When MgCd2Hg3S6 (Cm) is calculated with SCAN (remark: doubtful: it includes the strain energy of another functional's geometry), the energy of mixing from CdHgS2 and MgHgS2 in the R3m structure is -0.253 meV/atom.